According to transition-state theory on ωB97M-V//r²SCAN+rVV10, the reaction O-H* + HfCl4 → O-HfCl3* + HCl at a full inhibitor layer of imidazole (bound by imidazole + OH* → C3H3N2* + H2O; 3.3 per nm²) on amorphous HfO2 film surface with an areal OH density of 6.7/nm² (at a gas pressure of 10 Pa, in a 1.19 nm² simulation cell) (remark: not checked against measurements; an unconfirmed saddle; one patch of a glass that a learned potential made; with estimated vibrations) has a Arrhenius activation energy of the reaction from the adsorbed state (250 °C) of 1.12 eV, a log10 of the rate constant of the reaction from the adsorbed state in s⁻¹ (250 °C) of 2.4 and a log10 of the reverse rate constant in s⁻¹ (250 °C) of 10.4.
At the r²SCAN+rVV10 level, the reaction [C2H5S]* + Ru(EtCp)2 → EtCp* + [C2H5S]Ru(EtCp) (Ru(EtCp)2 = bis(ethylcyclopentadienyl)ruthenium) at a full inhibitor layer of diethyl disulfide (bound by Et2S2 → 2 C2H5S*; 2.8 per nm²), less one molecule per cell, on bare (100) face of TiN (1.78 nm² supercell) (remark: not checked against measurements; from a constrained structure, not a true saddle; the constraint may raise the top) shows a transition-state energy (relative to the separated reactants) of 1.90 eV and an activation barrier (from the adsorbed state) of 2.69 eV.
According to optB88-vdW//r²SCAN+rVV10, the reaction C4H11OSi* + H2 → SiMe3(OMe) + H* at a full inhibitor layer of methoxytrimethylsilane (bound by SiMe3(OMe) → SiC4H11O* + ½ H2; 2.5 per nm²) on pristine Ru(0001) (1.57 nm² supercell) (remark: r2SCAN+rVV10 missed its lab check on layers' densities and losses; a barrierless path may exist; a higher saddle may lie on the way; some of the layer's molecules broke further as it was packed) has a transition-state energy (relative to the separated reactants) of 0.28 eV and a largest barrier from a minimum on the path itself of 1.00 eV.
According to r²SCAN+rVV10, the reaction Co(C5H5)* + H2 → CoH* + CpH on O-Co(C5H5)*-modified a-SiO2 (4.1 OH per square nanometre), the chemisorbed product of O-H* + CoCp2 → O-Co(C5H5)* + CpH (1.45 nm² supercell) (remark: not checked against measurements; one patch of a glass that a learned potential made; the precursor's own reaction is doubtful; the slab has a lower form) has a reaction energy (from the separated reactants to the adsorbed products) of 0.09 eV, a reaction energy (from the separated reactants to the separated products) of 2.08 eV and a desorption energy of the gaseous product of 1.99 eV.
At the RPBE//r²SCAN+rVV10 level, the reaction C12H28NSi* + H2O → SiMe2(nOct)(NMe2) + OH* at a full inhibitor layer of (dimethylamino)dimethyl(octyl)silane (bound by SiMe2(nOct)(NMe2) → SiC12H28N* + ½ H2; 1.3 per nm²) on pristine Cu(111) (1.48 nm² supercell) (remark: r2SCAN+rVV10 missed its lab check on layers' densities and losses) shows a reaction energy (from the separated reactants to the adsorbed products) of -0.32 eV, a reaction energy (from the separated reactants to the separated products) of -1.78 eV, a reaction energy (from the separated reactants to the separated products, with the surface annealed) of -1.85 eV and a desorption energy of the gaseous product of -1.47 eV.